monoclinic Na5TlBr6 (space group C2/m); r2SCAN+rVV10; mean Bader basin volume V_Bader of Na 9.8 Å^3; mean Bader basin volume V_Bader of Tl 30.3 Å^3; mean Bader basin volume V_Bader of Br 42.0 Å^3
cubic Sc4NiZn (space group F-43m); r2SCAN meta-GGA; mean Bader basin volume V_Bader of Sc 14.5 Å^3; mean Bader basin volume V_Bader of Ni 29.2 Å^3; mean Bader basin volume V_Bader of Zn 27.1 Å^3
chrysoberyl (BeAl2O4); r2SCAN meta-GGA; mean Bader basin volume V_Bader of Be 1.3 Å^3; mean Bader basin volume V_Bader of Al 3.2 Å^3; mean Bader basin volume V_Bader of O 12.3 Å^3
triclinic C19H12F4I2O2S (space group P-1); r2SCAN+rVV10; mean Bader basin volume V_Bader of C 10.3 Å^3; mean Bader basin volume V_Bader of H 6.6 Å^3; mean Bader basin volume V_Bader of O 15.5 Å^3; mean Bader basin volume V_Bader of S 16.8 Å^3; mean Bader basin volume V_Bader of I 44.8 Å^3; mean Bader basin volume V_Bader of F 15.9 Å^3
Cs2AmCl6 (space group I4/mmm); r2SCAN+rVV10; mean Bader basin volume V_Bader of Cs 36.9 Å^3; mean Bader basin volume V_Bader of Am 17.4 Å^3; mean Bader basin volume V_Bader of Cl 32.2 Å^3
RuRhGaSi (space group F-43m); r2SCAN meta-GGA; mean Bader basin volume V_Bader of Ru 15.7 Å^3; mean Bader basin volume V_Bader of Rh 15.5 Å^3; mean Bader basin volume V_Bader of Ga 10.1 Å^3; mean Bader basin volume V_Bader of Si 10.7 Å^3
Ni6CuAl (space group P4/mmm); r2SCAN meta-GGA; mean Bader basin volume V_Bader of Ni 11.9 Å^3; mean Bader basin volume V_Bader of Cu 10.5 Å^3; mean Bader basin volume V_Bader of Al 4.8 Å^3
Li2CuNbS4 (space group Pmn21); r2SCAN meta-GGA; mean Bader basin volume V_Bader of Li 3.7 Å^3; mean Bader basin volume V_Bader of Cu 14.0 Å^3; mean Bader basin volume V_Bader of Nb 14.6 Å^3; mean Bader basin volume V_Bader of S 32.2 Å^3
tetragonal RuRh3In4 (space group P4/mmm); r2SCAN meta-GGA; mean Bader basin volume V_Bader of Ru 17.9 Å^3; mean Bader basin volume V_Bader of Rh 18.0 Å^3; mean Bader basin volume V_Bader of In 14.9 Å^3
monoclinic BaNi2Sb2 (space group P21/m); r2SCAN meta-GGA; mean Bader basin volume V_Bader of Ba 24.7 Å^3; mean Bader basin volume V_Bader of Ni 16.2 Å^3; mean Bader basin volume V_Bader of Sb 26.4 Å^3
Ba5Al (space group P4/mmm); r2SCAN meta-GGA; mean Bader basin volume V_Bader of Ba 57.2 Å^3; mean Bader basin volume V_Bader of Al 51.6 Å^3
tetragonal HfTi2Sn (space group P4/mmm); r2SCAN meta-GGA; mean Bader basin volume V_Bader of Hf 19.8 Å^3; mean Bader basin volume V_Bader of Ti 14.4 Å^3; mean Bader basin volume V_Bader of Sn 28.3 Å^3
orthorhombic ZrRhAs (space group Pnma); r2SCAN meta-GGA; mean Bader basin volume V_Bader of Zr 13.7 Å^3; mean Bader basin volume V_Bader of Rh 17.6 Å^3; mean Bader basin volume V_Bader of As 18.2 Å^3
hexagonal YTaB4 (space group P6/mmm); r2SCAN meta-GGA; mean Bader basin volume V_Bader of Y 13.3 Å^3; mean Bader basin volume V_Bader of Ta 11.5 Å^3; mean Bader basin volume V_Bader of B 9.3 Å^3
triclinic Cs2Pu3O8(SeO3)2 (space group P-1); r2SCAN+U; mean Bader basin volume V_Bader of Cs 37.2 Å^3; mean Bader basin volume V_Bader of Pu 14.1 Å^3; mean Bader basin volume V_Bader of Se 18.6 Å^3; mean Bader basin volume V_Bader of O 16.0 Å^3
tetragonal CaRhPdP2 (space group I-4m2); r2SCAN meta-GGA; mean Bader basin volume V_Bader of Ca 12.4 Å^3; mean Bader basin volume V_Bader of Rh 17.4 Å^3; mean Bader basin volume V_Bader of Pd 16.8 Å^3; mean Bader basin volume V_Bader of P 16.8 Å^3
monoclinic CuZn3W4O16 (space group P2); r2SCAN+U; mean Bader basin volume V_Bader of Cu 8.9 Å^3; mean Bader basin volume V_Bader of Zn 8.7 Å^3; mean Bader basin volume V_Bader of W 8.8 Å^3; mean Bader basin volume V_Bader of O 12.1 Å^3
rhombohedral SrCr6S8 (space group R-3); r2SCAN meta-GGA; mean Bader basin volume V_Bader of Sr 19.4 Å^3; mean Bader basin volume V_Bader of Cr 10.7 Å^3; mean Bader basin volume V_Bader of S 25.0 Å^3
orthorhombic HoNiGa (space group Pnma); r2SCAN meta-GGA; mean Bader basin volume V_Bader of Ho 16.1 Å^3; mean Bader basin volume V_Bader of Ni 17.8 Å^3; mean Bader basin volume V_Bader of Ga 18.3 Å^3
tetragonal CaYMgAl (space group P4mm); r2SCAN meta-GGA; mean Bader basin volume V_Bader of Ca 16.3 Å^3; mean Bader basin volume V_Bader of Y 20.8 Å^3; mean Bader basin volume V_Bader of Mg 32.1 Å^3; mean Bader basin volume V_Bader of Al 37.8 Å^3
hexagonal Ti4CuC3 (space group P63/mmc); r2SCAN meta-GGA; mean Bader basin volume V_Bader of Ti 8.7 Å^3; mean Bader basin volume V_Bader of Cu 19.5 Å^3; mean Bader basin volume V_Bader of C 12.7 Å^3
tetragonal ZrMn3Pd12 (space group P4/mmm); r2SCAN meta-GGA; mean Bader basin volume V_Bader of Zr 12.2 Å^3; mean Bader basin volume V_Bader of Mn 11.0 Å^3; mean Bader basin volume V_Bader of Pd 16.4 Å^3
triclinic C17H17FO2 (space group P-1); r2SCAN+rVV10; mean Bader basin volume V_Bader of C 9.2 Å^3; mean Bader basin volume V_Bader of H 6.5 Å^3; mean Bader basin volume V_Bader of O 18.4 Å^3; mean Bader basin volume V_Bader of F 15.0 Å^3
triclinic La4FeSn (space group P-1); r2SCAN meta-GGA; mean Bader basin volume V_Bader of La 29.9 Å^3; mean Bader basin volume V_Bader of Fe 24.8 Å^3; mean Bader basin volume V_Bader of Sn 43.8 Å^3